Bi₂Sb₂S₃ (R3̄m)
functional: r²SCAN+D4
ρ_calc: 6.42 g/cm^3
energy relative to competing phases: 35 meV atom⁻¹
DOS at EF: 0.03 per eV per atom

Hf₂TiN₂ (C2/m)
functional: r²SCAN
ρ_calc: 11.04 g/cm^3
energy relative to competing phases: 28 meV atom⁻¹
cohesive energy per atom: 7.01 eV per atom
DOS at EF: 0.37 per eV per atom

ScNbF₇ (Fmmm)
functional: r²SCAN+rVV10
ρ_calc: 3.77 g/cm^3
energy relative to competing phases: 0 meV atom⁻¹
cohesive energy per atom: 5.63 eV per atom

MgCo₂Si₄O₁₀F₂ (P1̄)
functional: r²SCAN+U+rVV10
ρ_calc: 3.36 g/cm^3
energy relative to competing phases: 7 meV atom⁻¹